First-principles data

r2SCAN+U gives ZnMn3O7 (space group R-3) a B/G of 2.24, a longitudinal sound velocity of 6.16 km s⁻¹, a S-wave velocity VS of 3.26 km s⁻¹, a mean sound speed of 3.64 km s⁻¹, a Debye temperature of 493 K and a κL,min of 1.5 W/mK.
r2SCAN meta-GGA gives tetragonal Cu2MnGaSe4 (space group I-42m, No. 121) (remark: metallic, and in good metals electrons carry most of the heat) a B/G of 3.41, a longitudinal sound velocity of 4.12 km s⁻¹, a S-wave velocity VS of 1.89 km s⁻¹, a mean sound speed of 2.13 km s⁻¹, a Debye temperature of 226 K and a κL,min of 0.56 W/mK.
r2SCAN meta-GGA gives ZnSeO4·H2O (space group C2/c) a B/G of 2.24, a longitudinal sound velocity of 4.71 km s⁻¹, a S-wave velocity VS of 2.49 km s⁻¹, a mean sound speed of 2.79 km s⁻¹, a Debye temperature of 376 K and a κL,min of 1.1 W/mK.
r2SCAN meta-GGA predicts that Zr3Pd2Zn (space group P4mm) (remark: metallic, and in good metals electrons carry most of the heat) has a B/G of 2.92, a longitudinal sound velocity of 4.80 km s⁻¹, a S-wave velocity VS of 2.33 km s⁻¹, a mean sound speed of 2.62 km s⁻¹, a Debye temperature of 294 K and a κL,min of 0.75 W/mK.